First-principles data

r2SCAN run on monoclinic HfO2, lanthanum–silicon complex (La_Hf–Si_Hf) finished: pair binding energy for (La_Hf–Si_Hf)^× formed from La_Hf^× + Si_Hf^× (positive = bound) = 1.35 eV, pair binding energy for (La_Hf–Si_Hf)′ formed from La_Hf′ + Si_Hf^× (positive = bound) = 0.84 eV